DFT results

Q: What does HSE06 give for F on O's site in MgZn3O4 (Pmn21) (site 2a at 0 0.83 0.12)?
A: The transition level above valence band (+1/0) is 3.15 eV and the transition level below conduction band (+1/0) is 0.06 eV.

Task: estimate the r2SCAN result for a (001) slab of TaAgAu (P4/nmm, No. 129) (top layer Ag, then Au).
Answer: outer atoms move out from slab middle (Ag) -0.04 Å

Task: estimate the PBE0 result for B on Be's site next to Li on Be's site in wurtzite BeO (P63mc).
Answer: binding energy (positive if they attract) (B_Be(+1) + Li_Be(0) → B_Be–Li_Be(+1)) 0.26 eV, binding energy (positive if they attract) (B_Be(+1) + Li_Be(-1) → B_Be–Li_Be(0)) 0.83 eV and binding energy (positive if they attract) (B_Be(-1) + Li_Be(-1) → B_Be–Li_Be(-2)) -0.21 eV

Task: estimate the r2SCAN+rVV10 result for CmBr<sub>4</sub> (P-1, No. 2).
Answer: layer electron affinity 5.01 eV, layer thickness between outermost nuclei 4.02 Å, layer spacing in the crystal 6.68 Å and shortest contact between layers 3.74 Å

Q: What does r2SCAN give for Cr migration by the interstitial mechanism in SiC (P63mc) (4H, charge 0) (remark: At the highest saddle the closed shell isn't the lowest electronic state; If the spin changes on the way, to 2 unpaired electrons, the barrier in r2SCAN in the smaller cell could be as low as 3.01 eV; If the spin changes on the way, to 4 unpaired electrons, the barrier in r2SCAN could be as low as 2.60 eV; If the spin changes on the way, to 4 unpaired electrons, the barrier in HSE06 could be as low as 2.50 eV)?
A: The migration barrier (within the (0 0 1) plane) is 3.33 eV and the upper bound on the migration barrier (in all three dimensions) is 4.60 eV.

Task: estimate the r2SCAN with HSE06 band edges result for Ti<sub>Ta</sub> in trirutile ZnTa<sub>2</sub>O<sub>6</sub> (in the growth that favours it most).
Answer: formation energy with Fermi level at valence band top (charge +1) 1.03 eV, formation energy with Fermi level at valence band top (charge -1) 2.44 eV and formation energy with Fermi level at valence band top (charge -2) 6.33 eV

Q: What does r2SCAN with HSE06 band edges give for Li<sub>Ca</sub> in Ca<sub>5</sub>(BO<sub>3</sub>)<sub>3</sub>F (Cm, No. 8) (site 4b at 0.23 0.18 0.64, in the growth that favours it most) (remark: further charges may be stable)?
A: The formation energy with Fermi level in mid gap is -0.37 eV.

Q: What does r2SCAN+rVV10 give for PdTe<sub>2</sub> (P-3m1, No. 164)?
A: The layer electron affinity is 4.49 eV, the layer thickness between outermost nuclei is 2.80 Å, the layer strain when freed is -2.3 %, the layer spacing in the crystal is 5.16 Å and the shortest contact between layers is 3.36 Å.